Calculated properties

r²SCAN gives a neutral Te-on-Ir antisite in La4IrPdTe2 (P2/m) (32-atom cell) a density of states within about 0.4 eV of the Fermi level of 0.649 states/eV per atom.
r²SCAN predicts that the (100) facet of NbNi<sub>2</sub> (Cmcm) (7.8 Å thick film) has a density of states within about 0.2 eV of the Fermi level of 1.026 states/eV per atom.
LDA gives ZnCdHg6Te8 (Pm) (remark: doubtful: it includes the strain energy of another functional's geometry) an energy of mixing from CdHg3Te4 and ZnHg3Te4 in the Pmn21 structure of 1.974 meV/atom.
r²SCAN predicts that the point defect Br<sub>S</sub> in Ag<sub>2</sub>CdSnS<sub>2</sub>Se<sub>2</sub> (Fmm2) (1 in every 8 substituted) has a substitution energy of 0.3 eV.
PET-OMAD-S (machine-learned potential) gives Sb<sub>4</sub>In<sub>2</sub>Se<sub>3</sub>S<sub>5</sub>Cl<sub>2</sub> (P1) a transverse speed of sound in a polycrystal of 2.183 km/s and an elastic Debye temperature of 254.4 K.
HISS gives the (0001) facet of RuRh (P-3m1) (17.1 Å thick film) a calculated band gap of 0.0 eV.
GGA-PBEsol predicts that the (010) surface of Rb5Cl4I (C2/m) (9.4 Å film) has an ionization energy of 5.3 eV.
r²SCAN gives a neutral O vacancy (2-fold site) in PbVO3Cl (Pnma) (48-atom cell) a mean outward shift of the defect site's first shell of neighbours of 0.270 Å and a largest shift of a host atom of 1.175 Å.
rVV10 gives a two-dimensional crystal of Sb<sub>6</sub>STe<sub>8</sub> (Cm) (layer number N = 1) (remark: doubtful) an ionization energy of 5.4 eV.
Experiment gives undoped SnO2 (P42/mnm) a band gap of 3.5 eV (approximate). r²SCANh predicts that the point defect Mn<sub>Sn</sub> in rutile tin(IV) oxide (1 in every 8 substituted) has a calculated widest gap near the Fermi level of 2.211 eV, a calculated gap between filled and empty levels of 2.211 eV, a net spin moment of the cell of 3 μB and a largest spin moment on one atom of 2.957 μB.
r²SCAN+D3(BJ) gives ScSbS<sub>3</sub> (P2<sub>1</sub>/m) a lattice constant a of 6.798 Å, a lattice constant b of 3.742 Å, a lattice constant c of 9.068 Å, a density of 3.784 g/cm³, a mean distance to the nearest neighbour of 2.545 Å and a β of the conventional cell of 90.51 °.
PET-MAD-S 1.6 (machine-learned potential) gives the (110) facet of Y<sub>2</sub>AuZn (Fm-3m) (10.0 Å thick film) a surface energy of 1.1 J/m².
HSE06 predicts that the point defect V<sub>Ge</sub><sup>0</sup> (5-fold site) in LaRuGe<sub>3</sub> (I4mm) (25-atom supercell, elemental reference states) (remark: doubtful: it includes the strain energy of another functional's geometry) has a formation energy of 2.3 eV.
HSE06 predicts that the (010) facet of Cd<sub>2</sub>HgO<sub>3</sub> (Imm2) (21.7 Å thick film) has an electron affinity of 5.7 eV.
HSE06 predicts that the (11-20) facet of Hf<sub>2</sub>GaC (P6<sub>3</sub>/mmc) (8.1 Å thick film) (remark: doubtful: it includes the strain energy of another functional's geometry) has a surface energy of 2.5 J/m².
r²SCAN gives the (100) surface of NbW2Mo4 (Fmmm) (6.3 Å film) a mean distance to the nearest neighbour of 2.560 Å, a distance between the film's outermost nuclei of 4.838 Å and a shortest distance between two atoms of 2.496 Å.
r²SCAN+D3(BJ) predicts that the point defect I<sub>Te</sub><sup>0</sup> (3-fold site) in β-tellurium(I) iodide (C2/m) (24-atom simulation cell) has a mean outward shift of the defect site's first shell of neighbours of 0.291 Å and a largest shift of a host atom of 0.519 Å.
HISS predicts that a neutral Al-on-Ga antisite in a sheet of GaAlSe3 (60-atom cell) has a calculated widest gap near the Fermi level of 3.308 eV and a calculated gap between filled and empty levels of 3.308 eV.
r²SCAN predicts that the (101) facet of Pt<sub>4</sub>NiAu (P4/mmm) (10.7 Å thick film) has a density of states within about 0.2 eV of the Fermi level of 0.846 states/eV per atom, a spin polarisation near the Fermi level of -15.60 % and a largest spin moment on one atom of 1.242 μB.
vdW-DF gives the (100) facet of TiWCu (P4/nmm) (6.3 Å thick film) (remark: doubtful: it includes the strain energy of another functional's geometry) a surface energy of 2.7 J/m².
EV93 gives the point defect O<sub>i</sub><sup>0</sup> in TaAl<sub>2</sub> (Pnma) (24-atom simulation cell) a density of states within about 0.4 eV of the Fermi level of 0.379 states/eV per atom.
HSE06 predicts that the point defect Ir<sub>Al</sub><sup>0</sup> in CaIrAl<sub>4</sub>Si<sub>2</sub> (P4/mmm) (32-atom supercell, elemental reference states) (remark: doubtful: it includes the strain energy of another functional's geometry) has a formation energy of 0.2 eV.
PBEsol+DMFT gives Co<sub>5</sub>Al (P-62m) a largest lasting moment of a d shell in the paramagnet of 0.673 μB and a largest instantaneous moment of a d shell of 1.564 μB.
PBEsol+DMFT gives AgCrSnSe<sub>4</sub> (Imma) a largest lasting moment of a d shell in the paramagnet of 3.269 μB and a largest instantaneous moment of a d shell of 3.482 μB.